Calculated properties

compound  space group  system  theory  result
CaY4AgSiBi  No. 69  neutral point defect V(Bi), Bi-rich conditions  PBEsol  formation energy 3.76 eV
Mg2AlSbO6  R3  -  RPA on RPBE's orbitals, for r2SCAN's lowest face  surface formation energy calculated within the random-phase approximation (RPA) 1.13 J/m2
Bi2CdS4  No. 227  -  r2SCAN+rVV10  calculated minimum direct energy gap 2.05 eV
Bi11MnO11(SO3)6F  No. 1  (1-10) face  r2SCAN  γ_surf 0.40 J/m2
LiSr23Zr4O32  No. 8  -  PBE0  formation enthalpy -2.92 eV atom⁻¹
CuNbO3  C2/m  (110) surface  r2SCAN+rVV10  electron affinity at the semilocal level 5.09 eV; ionization potential (semilocal DFT) 6.36 eV
Cs2HgCl4  Pnma  (001) surface  r2SCAN+rVV10  γ_surf 0.16 J/m2
K6MnSe4  P63mc  -  r2SCAN+rVV10  equilibrium crystal shape (ECS) flatness 1; weighted surface energy of the Wulff shape 0.37 J/m2